Computed values

compound; symmetry; system; theory; remark; result
B–Cl bond scission of BCl* to B* + Cl* over Co(0001); -; -; optB88-vdW//rev-vdW-DF2; not checked against measurements; surface reaction energy ΔE, each adsorbate in its own cell 0.25 eV
TiO2 in the rutile structure with Hf occupying 1 of the Ti sites in 8 formula units; -; (110)-oriented film under 0% biaxial strain, space group C2/m; PBEsol; "not checked against measurements; for one orientation of the dopants"; "softest optical mode frequency at Γ (24 atoms per cell, LO-TO splitting not included) 43 cm⁻¹; maximum optical phonon frequency at Γ (24-atom cell, LO–TO splitting neglected) 807 cm⁻¹"
Ta(cyclo[CCHCHCHCH])Cp adsorbed on Si-terminated TaSi2(10-12); -; -; rev-vdW-DF2; -; "minimum adsorbate–surface Ta–Si distance 2.53 Å; shortest Ta_ads–Ta_surf distance 3.04 Å; minimum adsorbate–surface C–Si distance 1.93 Å; minimum adsorbate–surface C–Ta distance 2.44 Å; max. Ta-C bond length (adsorbate) 2.44 Å; max. C-C bond length (adsorbate) 1.52 Å"
isolated neutral C–La atom pair; -; lowest state found, E(AB) − E(A) − E(B); scalar-relativistic CCSD(T); not checked against measurements; "V(r = 0.15 Å) 10998.6 eV; V(r = 0.2 Å) 6305.2 eV; V(r = 0.25 Å) 3885.4 eV; V(r = 0.35 Å) 1779.6 eV; V(r = 0.4 Å) 1280.4 eV; V(r = 0.45 Å) 935.8 eV"
isolated neutral S–Pb atom pair; -; lowest state found, head-on (180° c.m. scattering), c.m. energies; scalar-relativistic r2SCAN; not checked against measurements; "minimum approach distance at an energy of 300 eV 0.855 Å; minimum approach distance at an energy of 1000 eV 0.614 Å; minimum approach distance at an energy of 3000 eV 0.428 Å"
interstitially incorporated Ru in amorphous TiO2; -; +3 charge state, Fermi level at the middle of the gap, averaged over supercells using the most stable site in each; r2SCAN; "not checked against measurements; a learned potential made the glass"; "E_sol (ref. bulk Ru) -0.60 eV; insertion energy relative to an isolated Ru atom -6.87 eV"
clean GaAs(110); -; reaction Sb (adatom) + As (top layer) → Sb (top layer) + As (adatom) (incorporation of an adatom), 1.35 nm² cell; rev-vdW-DF2//r2SCAN+rVV10; not checked against measurements; ΔE_inc (negative if favourable) 0.31 eV
gaseous GeBrI⁻; -; doublet, anion of: bromoiodogermylene; ωB97X-D3(BJ); -; zero-point energy EZP 0.031 eV
OH on the (001) face of fluorinated monoclinic HfO2 with 7.6 bridging F/nm²; -; undissociated, 0.95 molecules/nm²; r2SCAN+rVV10; "one of several forms of this termination; the surface is metastable, as it has a lower form"; "surface preparation energy (distortion to the adsorption geometry) 0.37 eV; energy cost of distorting the adsorbate from its free geometry to its adsorbed geometry 0.01 eV; interaction energy between the distorted adsorbate and distorted surface -1.77 eV; nonlocal correlation contribution to the adsorption energy (dispersion) -0.12 eV; ΔZPVE upon adsorption 0.12 eV; maximum harmonic frequency of the adsorbate 3776 cm⁻¹"
ILa2Ni2; P-6m2; r2SCAN-optimized geometry; LAK; without dispersion, so weakly bound layers or chains may lie too far apart; "G/A (ballistic) across (0001) 0.159 ×10¹⁵ S/m²; G/A (ballistic) across (10-10) 0.396 ×10¹⁵ S/m²; G/A (ballistic) across (11-20) 0.388 ×10¹⁵ S/m²; G/A (ballistic) across (10-11) 0.381 ×10¹⁵ S/m²"
interstitial C at the Σ7 (321)[-111] symmetric tilt grain boundary in CsCl-type RuAl; -; solute coverage 3.0 atoms/nm²; r2SCAN + Landauer transport; "this method missed its lab check on pure metals' clean boundaries; the functionals differ widely on the added resistance; may not be converged"; "increase in resistance-area product over the clean boundary -0.010 fΩ m²; RA 1.11 fΩ m²; mean electron reflection probability 60.3 %; ballistic Landauer conductance per unit area 0.5434 ×10¹⁵ S/m²"
β-Si3N4(0001) with 6.0 NH2 and 6.0 NH per nm²; -; "C atom (in C10H24N3W; bonded to 3 H and N; one of 2 alike) of the adsorbed product of the step N-H* + W(NtBu)2(NMe2)2 → N-W(NtBu)2(NMe2)* + HNMe2, coverage 0.67 per nm²"; HSE06 ΔSCF on r2SCAN+rVV10 geometries; "not checked against measurements; the product may have lower forms"; core-level C 1s binding-energy shift (relative to C bonded to 3 H and N in gaseous W(NtBu)2(NMe2)2) -1.00 eV